Ni4ZrSc2Si4 (Immm); WC; density of electronic states g(E) within roughly 0.4 eV on either side of the Fermi level 0.530 states/eV per atom
Mo4W3Ta4 (C2/m), (110) surface plane, 4.4-Å-thick slab; r2SCAN; average distance from each atom to its closest neighbor 2.533 angstrom; vertical distance between the film's topmost and bottommost nuclei 3.247 angstrom; shortest nearest-neighbor distance 2.486 angstrom
Pt2RhSc (C2/m); HSE06; calculated bandgap 0.00 eV
Al2In3NP4 (Cm); r2SCAN; lattice parameter a 12.98 angstrom; b 3.928 angstrom; cell parameter along the c axis 9.494 angstrom
Ga9Cu2Y3 (C2/m); HSE06; density of electronic states g(E) within roughly 0.4 eV on either side of the Fermi level 0.287 states/eV per atom
half-Heusler NiZrGe (F-43m); PBE0; calculated bandgap 1.46 eV
Ir4BaGe6 (I-42m), (001) surface plane, 13.4-Å-thick slab; SevenNet-0 (machine-learned potential); surface energy γ 0.65 J/m2
Zn2Cu2Ca (I4/mmm), (100) surface plane, 4.1-Å-thick slab; r2SCAN; average distance from each atom to its closest neighbor 2.500 angstrom; vertical distance between the film's topmost and bottommost nuclei 2.505 angstrom; shortest nearest-neighbor distance 2.401 angstrom
Sn3Ir2 (C2/c), (010) surface plane, 12.0-Å-thick slab; HSEsol (remark: doubtful: it includes the strain energy of another functional's geometry); surface energy γ 1.24 J/m2
BiSeO (I4/mmm), P_Se defect, 1 of 10 replaced; HSE12s; calculated widest DOS gap near the Fermi level E_F 0.577 eV; calculated electronic gap between occupied and empty levels 0.000 eV; net spin magnetization integrated over the cell 1 μ_B; highest spin magnetic moment among all atomic sites 0.204 μ_B
Pt2TaSSe5 (P3m1), Ta_i (q = 0) defect, 36 atoms per supercell; sX-LDA; density of electronic states g(E) within roughly 0.4 eV on either side of the Fermi level 0.316 states/eV per atom
GaCuNiRh (F-43m), (110) surface plane, 4.1-Å-thick slab; PBEsol; density of electronic states g(E) within roughly 0.2 eV on either side of the Fermi level 1.026 states/eV per atom
Cd2RuC6N6 (P-31m), As_N defect, 1 of 18 replaced; r2SCAN (remark: doubtful: the cell isn't fully relaxed); calculated widest DOS gap near the Fermi level E_F 2.501 eV; calculated electronic gap between occupied and empty levels 2.501 eV
Ga3Ba (P63/mmc), (10-11) surface plane, 14.5-Å-thick slab; vdW-DF3-opt2 (remark: doubtful: it includes the strain energy of another functional's geometry); surface energy γ 0.70 J/m2
alpha-MoNiO4, Ir_Mo defect (site 2 of 2), 1 of 4 replaced; HSE06; calculated widest DOS gap near the Fermi level E_F 1.601 eV; calculated electronic gap between occupied and empty levels 1.601 eV; net spin magnetization integrated over the cell 8.997 μ_B; highest spin magnetic moment among all atomic sites 1.736 μ_B; vs experiment: undoped MoNiO4 (C2/m): band gap = 2.0 eV
Ni2CoTa (I-4m2), (100) surface plane, 9.1-Å-thick slab; MS-PBEl; work function 4.36 eV
NiSi (Pmmn), Mn_Si defect, 1 of 16 replaced; r2SCAN; substitution energy E_sub 0.39 eV
GaCuTe2 (Fdd2); r2SCAN; calculated bandgap 0.72 eV; vs experiment: GaCuTe2 (phase not stated): band gap = 1.23 eV (298 K, direct)
PdSrSb (P63/mmc); HISS; density of electronic states g(E) within roughly 0.4 eV on either side of the Fermi level 0.508 states/eV per atom
Hg2Cd4SeTe5 (P3m1), P_Te defect (site 5 of 5), 1 of 15 replaced; r2SCAN; lattice parameter a 4.556 angstrom; cell parameter along the c axis 22.35 angstrom; average of the 4 shortest interatomic distances from the doping site 2.484 angstrom; relative change in volume per atom -2.197 %
L21 SnCo2Mn, Fe_Co defect, 1 of 16 replaced; LDA; density of electronic states g(E) within roughly 0.4 eV on either side of the Fermi level 0.583 states/eV per atom; net spin magnetization integrated over the cell 39.16 μ_B; highest spin magnetic moment among all atomic sites 3.017 μ_B
Al4Cu4S4TeSe3 (Pm); HSE06; enthalpy of formation -0.77 eV per atom
PtRh2Nb (P4/mmm), Rh_Nb (q = 0) defect, 32 atoms per supercell; PBEsol; density of electronic states g(E) within roughly 0.4 eV on either side of the Fermi level 0.818 states/eV per atom
Ti3S5Te (P3m1), V_S (q = 0) defect (site 5 of 5), 36 atoms per supercell; rVV10; density of electronic states g(E) within roughly 0.4 eV on either side of the Fermi level 0.596 states/eV per atom
La2CoRhO6 (R-3), (11-20) surface, 11.2 Å film; HISS (remark: doubtful: this k-mesh is coarse for a metal); electron affinity 4.11 eV
TaMo2VS8 (Pmm2); r2SCAN (remark: doubtful: the cells may be in different spin or electronic states, so their differences needn't come from the stated change); density of electronic states g(E) within roughly 0.4 eV on either side of the Fermi level 0.470 states/eV per atom
TiMoS3Se (R3m), neutral O interstitial, 24-atom cell; GFN1-xTB (tight binding) (remark: doubtful: it relaxed to a cell whose proportions differ from the given one's by over 8%); density of electronic states g(E) within roughly 0.4 eV on either side of the Fermi level 0.459 states/eV per atom
Pb4SSeTe2 (R-3m), Te_Pb (q = 0) defect (next to 3 Se and 3 Te), 32 atoms per supercell; PBEsol; calculated electronic gap between occupied and empty levels 0.000 eV
InPt6Mg5 (Immm), (001) surface plane, 12.5-Å-thick slab; PBEsol; density of electronic states g(E) within roughly 0.2 eV on either side of the Fermi level 0.371 states/eV per atom
NiCoFe3 (R3m), (11-20) surface plane, 3.7-Å-thick slab; PBEsol (remark: not the ground state); density of electronic states g(E) within roughly 0.2 eV on either side of the Fermi level 1.104 states/eV per atom; electron spin polarization in an energy window around E_F -63.89 %; highest spin magnetic moment among all atomic sites 2.935 μ_B
NbCoGe (Pnma), (001) surface, 3.5 Å film; vdW-DF3-opt2 (remark: doubtful: it includes the strain energy of another functional's geometry); surface energy γ 2.49 J/m2
TaNa2CsSe3S (Cm); r2SCAN; enthalpy of formation -1.30 eV per atom